Calculated properties

trigonal Ag-In-Sn compound Ag2InSn in No. 156, +1.6% biaxial strain in the (0001) plane by LDA (remark: doubtful) => density of states within about 0.2 eV of the Fermi level 0.375 states/eV per atom
HfP in P63/mmc by PBE => density of states within about 0.2 eV of the Fermi level 0.489 states/eV per atom, mean Fermi velocity 5.088 10⁵ m/s
cubic manganese iron silicide MnFe2Si in No. 225 by r²SCAN => density of states within about 0.2 eV of the Fermi level 0.948 states/eV per atom, mean Fermi velocity 2.966 10⁵ m/s, spin polarisation near the Fermi level -33.25 %, largest spin moment on one atom 2.537 μB
tetragonal Nd-Sn-Pb compound NdSn2Pb in No. 123 by LDA => density of states within about 0.2 eV of the Fermi level 3.865 states/eV per atom, spin polarisation near the Fermi level 86.71 %, largest spin moment on one atom 3.376 μB
trigonal cobalt nickel germanide CoNiGe in No. 156, on the lattice of PdNiGe by PBE => density of states within about 0.2 eV of the Fermi level 0.912 states/eV per atom, spin polarisation near the Fermi level -38.39 %, largest spin moment on one atom 1.279 μB, Drude plasma energy (mean over directions) 4.005 eV, Drude plasma energy (in the basal plane) 4.231 eV, Drude plasma energy (along c) 3.510 eV
tetragonal strontium zinc germanide SrZn2Ge2 in No. 139, -1% biaxial strain in the (001) plane by r²SCAN => density of states within about 0.2 eV of the Fermi level 0.192 states/eV per atom, energy relative to the unstrained cell 1.483 meV/atom, mean in-plane stress, positive in tension -1.209 GPa
rhombohedral ReSeTe in No. 160 by r²SCAN => density of states within about 0.2 eV of the Fermi level 0.755 states/eV per atom, mean Fermi velocity 3.240 10⁵ m/s
monoclinic palladium molybdenum telluride PdMoTe4 in No. 10 by rev-vdW-DF2 => density of states within about 0.2 eV of the Fermi level 0.749 states/eV per atom
trigonal hafnium molybdenum nitride HfMoN2 in No. 164 by LDA (remark: doubtful) => density of states within about 0.2 eV of the Fermi level 0.287 states/eV per atom
rock-salt HfN in Fm-3m by WC => density of states within about 0.2 eV of the Fermi level 0.309 states/eV per atom, mean Fermi velocity 10.79 10⁵ m/s
ThSbTe in P4/nmm by LDA => density of states within about 0.2 eV of the Fermi level 0.473 states/eV per atom
B2 TiRh in Pm-3m by PBEsol+SOC => density of states within about 0.2 eV of the Fermi level 1.405 states/eV per atom, mean Fermi velocity 3.427 10⁵ m/s
B2 CoAl in Pm-3m, +4.5% uniaxial strain along [111] by PBEsol => density of states within about 0.2 eV of the Fermi level 0.448 states/eV per atom, mean Fermi velocity 3.095 10⁵ m/s, energy relative to the unstrained cell 22.29 meV/atom, uniaxial stress, positive in tension 13.30 GPa
hexagonal tantalum phosphide TaP in No. 187, +2.4% biaxial strain in the (0001) plane, other dimensions held by r²SCAN => density of states within about 0.2 eV of the Fermi level 0.154 states/eV per atom, mean Fermi velocity 4.202 10⁵ m/s, energy relative to the unstrained cell 23.23 meV/atom, mean in-plane stress, positive in tension 9.420 GPa
monoclinic titanium niobium vanadium nitride Ti2NbVN4 in No. 12 by r²SCAN => density of states within about 0.2 eV of the Fermi level 0.450 states/eV per atom
cubic lanthanum bismuth titanium oxide La2BiTiO6 in No. 225 by LDA => density of states within about 0.2 eV of the Fermi level 0.743 states/eV per atom